First-principles data

crystal; symmetry; method; remark; ω_max(Γ) [cm⁻¹]
Pt4Ag3; I4/mmm; DFT (r2SCAN); without LO-TO splitting; 176